When FO3SnV (Pca21, No. 29) is calculated with r2SCAN+rVV10, the volume is 11.3 Å³ per atom. We ran r2SCAN+rVV10 on AlGaNiS4 (Imma, No. 74) and found that its volume is 17.4 Å³ per atom.